- (101) face of α-cristobalite SiO2 bearing 2.4 –OSi(CH3)3 and 2.4 –OH groups per square nanometer, gain peak (mostly the umbrella of CH3 bonded to Si) in the infrared difference spectrum (after less before, reacting groups only, field normal to the surface, 20 cm-1 line width) of the step O-H* + HfCl4 → O-HfCl3* + HCl, in-plane cell area of 1.6 nm²: r2SCAN+rVV10 (remark: not checked against measurements; one of several forms of this termination; the product may have lower forms) IR intensity gained per cell (single-line equivalent at equal height) 12 km/mol
- Si(100)-(2×1), with one H on each dimer atom, gain peak (mostly the Si-H stretch of SiH bonded to three Si; the higher in wavenumber of 2 such) in the infrared difference spectrum (after less before, reacting groups only, field normal to the surface, 20 cm-1 line width) of the step Si-H* + Hf(NEt2)4 → Si-Hf(NEt2)3* + HNEt2, 1.2 nm² cell: r2SCAN+rVV10 (remark: not checked against measurements; the product may have lower forms) IR intensity gained per cell (single-line equivalent at equal height) 11 km/mol
- amorphous InGaZnO4 slab bearing 6.9 OH per square nanometer of surface, gain peak (mostly the O-H stretch of OH bonded to two Ga) in the infrared difference spectrum (after less before, reacting groups only, field normal to the surface, 20 cm-1 line width) of the step O-GaMe2* + H2O → O-GaMe(OH)* + CH4 (earlier: GaMe3 binds at O-H and loses Me as CH4), in-plane cell area of 1.2 nm²: r2SCAN+rVV10 (remark: not checked against measurements; one small patch, and a learned potential made the glass; the product may have lower forms) IR intensity gained per cell (single-line equivalent at equal height) 6.9 km/mol